## Y2Pd3RhGe4 (space group C222, orthorhombic), In_Pd (4-fold site), 1 in 9
r2SCAN meta-GGA results
substitutional energy: 1.52 eV

## BaTiPt (space group P4/nmm), Au substituting for Pt, 1 in 8
r2SCAN meta-GGA results
mean density of states in a window of roughly ±0.4 eV centred on EF: 1.080 states/eV per atom

## KCoCl3 (space group P63/mmc, hexagonal)
PBEsol+DMFT results
max. long-lived d moment (PM state): 2.881 μ_B
max. instantaneous d moment: 2.902 μ_B

## Pd3AuCu (space group C2/c, monoclinic)
SevenNet-0 (machine-learned potential) results
min. optical phonon freq. at Γ (imag. as negative): 36.44 cm⁻¹

## CoNiCu (space group P4/nmm, tetragonal)
r2SCAN meta-GGA results
remark: doubtful: it includes the strain energy of another functional's geometry
enthalpy of formation: 0.02 eV atom⁻¹

## MnIr4 (space group I4/m, tetragonal), (001) surface plane, 3.8 Å film
HSE06 hybrid DFT results
remark: not the ground state
calculated band-gap energy: 0.00 eV

## Rb5ClI4 (space group Immm), (010) surface, 10.8 Å film
DFT (PBEsol) results
specific surface energy: 0.08 J/m2

## K2ThF6 (space group P-62m, hexagonal), V_F[0] (10-fold site), 27-atom cell
r²SCAN+D4 results
net spin magnetization integrated over the cell: 1 μ_B
largest local spin magnetic moment μ_spin: 0.116 μ_B